Calculated properties

Crystal & Case & Functional & Remark & Result \\
\hline
α-cristobalite SiO2(101) with 4.9 single silanols per nm² & reaction O-SiMe2(NMe2)* + H2O2 → O-SiMe(NMe2)(OMe)* + H2O (oxidant's insertion; following O-H* + SiMe2(NMe2)2 → O-SiMe2(NMe2)* + HNMe2; the grafted Si is bonded to one O of the surface), 1.63 nm² cell & transition-state theory on r2SCAN+rVV10 & not checked against measurements; a structure isn't fully relaxed & log10 of the rate in s⁻¹ per unoccupied site for gas-phase reactant at 1 Torr crossing the barrier at 100 °C -14.4; log10 of the rate in s⁻¹ per unoccupied site for gas-phase reactant at 1 Torr crossing the barrier at 200 °C -11.0; log10 of the rate in s⁻¹ per unoccupied site for gas-phase reactant at 1 Torr crossing the barrier at 300 °C -8.8; log10 of the rate in s⁻¹ per unoccupied site for gas-phase reactant at 1 Torr crossing the barrier at 400 °C -7.2; log10(k/s⁻¹) from the adsorbed state at 100 °C -11.8; log10(k/s⁻¹) from the adsorbed state at 200 °C -6.6 \\
Cl-covered Si(001)-2×1, strained by −3.0% in its plane & reaction H(g) + Cl* → HCl(g) (abstraction by a radical) at a surface Si atom, 2.22 nm² cell & transition-state theory on rev-vdW-DF2//r2SCAN+rVV10 & r2SCAN+rVV10 missed its lab check on barriers & log10 of the rate in s⁻¹ per unoccupied site for gas-phase reactant at 1 Torr crossing the barrier at 400 °C 5.4; log10 of the rate in s⁻¹ per unoccupied site for gas-phase reactant at 1 Torr crossing the barrier at 600 °C 5.5 \\